Simulation summary

Naᵢ–Al_Si in low quartz (silicon dioxide) (charge +1, spin 1/2, about C1 symmetry, nucleus: Na with 6 O at 2.18 to 2.55 Å, part of the defect, 3.45 Å from the atom with the most spin) was studied in DD-PBE0 on HSE06 geometries (remark: HSE06, which gave the structure, may spread the hole too far), where its quadrupole coupling eQVzz/h of ²³Na equals -5.37 MHz and its net spin on the atom (in its Voronoi cell) equals 0.000 electrons.